DFT results

formula  symmetry  method  result
Rb2Sc2US6  C2/m  r2SCAN+rVV10  m_e*[100] 12 m0; effective mass of electrons along the crystallographic b axis 18 m0
Bi2CoTiO6  #14  r2SCAN+U shifted to the HSE06 gap  refractive index at 589 nm normal to the ab plane 2.66; refractive index for 589 nm light polarised parallel to the b-axis 2.66; n_a(589 nm) 2.70